First-principles data

With HISS, we obtain for the carbon interstitial in monoclinic zirconium(IV) oxide (N↑ − N↓ equivalent to 0 μB at q = +4 and 1 μB at q = +3, higher-lying local minimum at q = +3) (remark: one charge is never the lowest (negative U); such values missed their lab check) a vertical photoluminescence energy for electron capture at charge +4 of 0.75 eV and a vertical defect-to-conduction-band transition energy, initial charge +3 of 4.75 eV.
Calculations on a defect pair of tantalum substituting for hafnium and tin substituting for hafnium in monoclinic hafnium(IV) oxide (P21/c, no. 14) (overall spin moment 1 μB when the defect charge is 0, 0 μB when it is -1) with r2SCAN (remark: one charge is never the lowest (negative U); such energies were too low in their lab check) yield a vertical photoluminescence energy for electron capture at charge 0 of 0.17 eV and a vertical defect-to-conduction-band transition energy, initial charge -1 of 2.26 eV.